Simulation summary

Al<sub>2</sub>Ga<sub>2</sub>Mn<sub>3</sub>(112) surface [C2/m] by RPBE (remark: on (112), next to Mn) → dissociative chemisorption energy of H<sub>2</sub> with fragments on neighbouring sites at the RPBE level -0.53 eV
Ni<sub>12</sub>Sc<sub>2</sub>P<sub>7</sub>(12-31) surface [P-6] by RPBE (remark: on the NiP2 side of (12−31), next to Ni and Sc) → dissociative chemisorption energy of H<sub>2</sub> with fragments on neighbouring sites at the RPBE level 0.02 eV
L12 FePt3 [Pm-3m], (111) surface by RPBE (remark: on (111), next to Pt) → dissociative chemisorption energy of H<sub>2</sub> with fragments on neighbouring sites at the RPBE level -0.62 eV
Ni2BeSi [Fm-3m], (110) surface by RPBE (remark: on (110), next to Be, Ni and Si) → dissociative chemisorption energy of H<sub>2</sub> with fragments on neighbouring sites at the RPBE level -0.09 eV
CuPt<sub>2</sub>Tm(111) surface [P4/mmm] by RPBE (remark: on (111), next to Pt) → dissociative chemisorption energy of H<sub>2</sub> with fragments on neighbouring sites at the RPBE level -0.68 eV
FeMn<sub>2</sub>Ge<sub>3</sub>(001) surface [Cmmm] by RPBE (remark: on the Mn2FeGe side of (001), next to Fe and Mn) → dissociative chemisorption energy of H<sub>2</sub> with fragments on neighbouring sites at the RPBE level -1.52 eV
Ga<sub>2</sub>ZnZr(111) surface [P4/mmm] by RPBE (remark: on (111), next to Ga, Zn and Zr) → dissociative chemisorption energy of H<sub>2</sub> with fragments on neighbouring sites at the RPBE level -0.14 eV